DFT results

We ran r²SCAN+rVV10 on the reaction Si-H* + Hf(NEtMe)4 → Si-NEtMe* + HfH(NEtMe)3 (Hf(NEtMe)4 = tetrakis(ethylmethylamido)hafnium) on α-cristobalite SiO2(101) with 4.9 Si-H per nm² (1.63 nm² cell) (remark: an unconfirmed saddle) and found that its Bader charge of the reacting Si atom at the transition state is 3.29 e, its Bader charge of the reacting H atom at the transition state is -0.57 e, its Bader charge of the reacting Hf atom at the transition state is 2.36 e and its Bader charge of the reacting N atom at the transition state is -1.51 e.

When the reaction Si-H* + MoF6 → Si-F* + MoHF5 on β-Si3N4(0001) with 6.0 Si-H and 6.0 NH per nm² (1.50 nm² cell) is calculated with r²SCAN+rVV10, the Bader charge of the reacting Si atom at the transition state is 3.16 e, the Bader charge of the reacting H atom at the transition state is -0.42 e, the Bader charge of the reacting Mo atom at the transition state is 3.02 e and the Bader charge of the reacting F atom at the transition state is -0.75 e.

When the reaction O-[C3H9Si]* + WF6 → O-WF5* + [C3H9Si]F at a full inhibitor layer of (dimethylamino)trimethylsilane (bound by SiMe3(NMe2) + H* → SiC3H9* + C2H7N; 2.7 per nm²), less one molecule per cell, on amorphous Al2O3 with 7.2 OH/nm² (1.11 nm² supercell) is calculated with r²SCAN+rVV10 (remark: one patch of a glass that a learned potential made; the slab has a lower form), the Bader charge of the reacting Si atom at the transition state is 3.00 e.

When the reaction C3H7Cl2Si* + H2 → C3H8Cl2Si + H* at a full inhibitor layer of trichloro(propyl)silane (bound by Si(nPr)Cl3 → SiC3H7Cl2* + Cl*; 1.7 per nm²) on TiN(100) (clean surface) (1.78 nm² supercell) is calculated with r²SCAN+rVV10, the Bader charge of the reacting Si atom at the transition state is 2.27 e.